Formula & Space group & System & Method & DOS within ~0.4 eV of E$_{F}$ [states/eV per atom] \\
\hline
trigonal Sc$_{4}$Ga$_{2}$CN & P$\bar{3}$m1, no. 164 & V$_{\mathrm{N}}$ (q = 0) defect, 32-atom cell & r2SCAN+SOC & 0.444 \\
rhombohedral BaZrP$_{2}$ & R$\bar{3}$m, no. 166 & V$_{\mathrm{Ba}}$ (q = 0) defect, 28-atom cell & PBEsol & 0.361 \\